* interface of In$_{0.5625}$Al$_{0.4375}$As$_{0.4375}$Sb$_{0.5625}$ with In$_{0.1875}$Al$_{0.8125}$As$_{0.4375}$Sb$_{0.5625}$, pseudomorphic on InAs(001): HSE06 with spin–orbit coupling electron barrier from the first layer into the second 0.403 eV, calculated second layer's gap 1.467 eV